At the LAK on r²SCAN geometries level, an O atom (bonded to 2 Ga and 1 Zn; 2.83 Å from the defect) at interstitial H (charge -1; as H on metal; nearest metals Zn at 1.6 Å, In at 2.1 Å, Zn at 2.8 Å, In at 3.0 Å and Ga at 3.3 Å) in non-crystalline InGaZnO4 (remark: such values missed their lab check; a learned potential made the glass; usually not the lowest form at this charge) shows a ¹⁷O NMR quadrupolar coupling parameter C_Q of -3.30 MHz.
According to HSE06 on r²SCAN geometries, an O atom (bonded to 3 In and 1 Zn; 3.92 Å from the defect) at an O vacancy holding one H (charge -1; as H on metal; the missing O was bonded to 3 In; nearest metals In at 2.0 Å, In at 2.0 Å, In at 2.2 Å, In at 3.3 Å and In at 3.8 Å) in a-InZnO (In:Zn = 2:1) (remark: such values missed their lab check; a learned potential made the glass; the structure isn't a minimum in HSE06; it may ionize in a larger cell; metals trap two of the electrons, and in HSE06 such forms are almost never as stable as charge +1; includes a lasting rearrangement of the glass) has a ¹⁷O NMR quadrupolar coupling parameter C_Q of -3.43 MHz.
According to HSE06 on r²SCAN geometries, an O atom (bonded to 4 In at 2.10 to 2.31 Å) in amorphous In2O3 (defect-free, quenched sample 3) (remark: such values missed their lab check; a learned potential made the glass) has a ¹⁷O NMR quadrupolar coupling parameter C_Q of 1.61 MHz.
At the HSE06 on r²SCAN geometries level, an O atom (bonded to 3 In and 1 Ga; 2.75 Å from the defect) at interstitial H (charge -1; as H on metal; nearest metals In at 1.9 Å, In at 2.0 Å, Ga at 2.6 Å, Ga at 3.1 Å and In at 3.1 Å) in amorphous In-Ga-Zn-O (In:Ga:Zn = 2:2:1) (remark: such values missed their lab check; a learned potential made the glass; usually not the lowest form at this charge; the sign means little, as η is near 1) shows a ¹⁷O NMR quadrupolar coupling parameter C_Q of -2.74 MHz.
At the HSE06 on r²SCAN geometries level, an O atom (bonded to 1 In and 3 Zn; 3.59 Å from the defect) at interstitial H (charge -1; as H on metal; nearest metals Zn at 1.7 Å, Zn at 1.7 Å, Zn at 2.6 Å, In at 3.0 Å and Zn at 3.1 Å) in a-InZnO (In:Zn = 1:3) (remark: such values missed their lab check; a learned potential made the glass; usually not the lowest form at this charge; includes a lasting rearrangement of the glass) shows a ¹⁷O NMR quadrupolar coupling parameter C_Q of -3.25 MHz.
At the HSE06 on r²SCAN geometries level, an O atom (bonded to 3 Ga; 3.95 Å from the defect) at interstitial H (charge -1; as a hydroxyl; nearest metals Ga at 2.5 Å, Ga at 2.6 Å, Ga at 2.6 Å, Ga at 2.7 Å and Ga at 3.0 Å) in non-crystalline Ga2O3 (remark: such values missed their lab check; a learned potential made the glass; metals trap two of the electrons, and in HSE06 such forms are almost never as stable as charge +1) shows a ¹⁷O NMR quadrupolar coupling parameter C_Q of 5.68 MHz.
At the HSE06 on r²SCAN geometries level, an O atom (bonded to 1 In and 2 Ga; 3.99 Å from the defect) at an O vacancy holding one H (charge +1; as H on metal; the missing O was bonded to 2 In, 1 Ga and 1 Zn; nearest metals In at 2.1 Å, In at 2.2 Å, Ga at 2.2 Å, Zn at 2.6 Å and Zn at 3.6 Å) in amorphous In-Ga-Zn oxide (In:Ga:Zn = 1:3:2) (remark: such values missed their lab check; a learned potential made the glass) shows a ¹⁷O NMR quadrupolar coupling parameter C_Q of 4.66 MHz.
According to LAK on r²SCAN geometries, an O atom (bonded to 1 In, 1 Ga and 1 Zn; to 1 In, 1 Ga and 2 Zn without the defect; 3.06 Å from the defect) at an O vacancy (charge +2; the missing O was bonded to 1 In and 3 Zn; nearest metals Zn at 1.9 Å, Zn at 2.1 Å, In at 2.2 Å, Zn at 2.5 Å and Zn at 3.6 Å) in amorphous In-Ga-Zn-O (In:Ga:Zn = 1:1:4) (remark: such values missed their lab check; a learned potential made the glass) has a ¹⁷O NMR quadrupolar coupling parameter C_Q of 3.37 MHz.